Calculated properties

crystal & case & method & remark & result \\
\hline
bare Cu(111) surface & surface Cu atom (bonded to 9 Cu, and to N of the adsorbate; 0.1 Å above the adsorbate-free surface's top heavy atom) beside intact adsorbed SiH3(NEt2), at a coverage of 1.14/nm² & r²SCAN ΔSCF on r²SCAN+rVV10 geometries & its lab check passed, but had no case like this & Cu 2p3/2 core-level binding energy (CLBE, Fermi-level reference, aligned to one measured peak) 932.60 eV; copper 2p3/2 core-electron binding energy shift (ΔCEBE) from the same level in the substrate -0.20 eV; Cu 2p3/2 CLS in the initial-state approximation, relative to the substrate peak -0.24 eV; final-state relaxation term in BE(Cu 2p3/2) − BE(substrate Cu 2p3/2) 0.04 eV \\
gas-phase dissociative ionization e⁻ + Fe(chd)(CO)3 → Fe(chd)(CO)2⁺ + CO + 2 e⁻ & chd: 1,3-cyclohexadiene & ωB97M-V//ωB97X-D3(BJ) & not checked against measurements; far from the other functionals; the double hybrid and the other functionals disagree & thermodynamic threshold energy at 0 K 7.83 eV \\
chlorine-terminated Si(001)-2×1 surface & reaction BH3(g) + Cl* → BH2* + HCl(g) (exchange with a surface group; the two bonds swap partners) at a surface Ge atom next to Ge, 2.36 nm² surface cell & r²SCAN+rVV10 & not checked against measurements & E$_{rxn}$ (separated products vs. separated reactants) 0.42 eV \\
corundum (aluminum oxide) & interstitial Fe (Fe$_{i}$), total magnetic moment 2 μB for q = +4 and 1 μB for q = +3 & HISS & an unsure charge correction; such values missed their lab check & vertical emission energy for radiative electron capture at charge state +4 7.96 eV; E$_{opt}$ (vertical), hole photoionization to the valence band from charge +4 1.49 eV \\